r²SCAN run on Cs2ClF (#123) (remark: doubtful: it includes the strain energy of another functional's geometry) finished: E_mix (ref. CsF and CsCl, both Fm-3m) = 101.5 meV per atom